rhombohedral Ni₉ScY₂ (R3̄m, No. 166) | r2SCAN | site moments (Y): -0.05 μB | site moments (Sc): -0.10 μB
rhombohedral ZrNp₃Cs₃S₈ (R3̄m, No. 166) | r2SCAN+rVV10 | site moments (Np): 3.60 μB | site moments (Zr): 0.09 μB